First-principles data

crystal	functional	adatom–Cu bond length (shortest) at the most stable site [Å]	h_ad at the global-minimum site (zero at the clean surface's outermost atom) [Å]	Bader charge at the preferred adsorption site [e]	magnitude of the Hirshfeld atomic spin population N↑ − N↓ of the adatom at the minimum-energy site [μB]
a single Pt adatom on Cu(100) under 3% of biaxial compression	r2SCAN+rVV10	2.44	1.73	-0.54	0.00